First-principles data

monoclinic MgCd2ZnO4 (Cm), La_{Mg} (site 1 of 2), 1 in 4 by PBEsol+D3(BJ) (remark: doubtful: it includes the strain energy of another functional's geometry) => substitution energy -1.8 eV
monoclinic molybdenum oxytrichloride (MoOCl3) (C2), P_{O}, 1 in 6 by r²SCAN+rVV10 => substitution energy 4.4 eV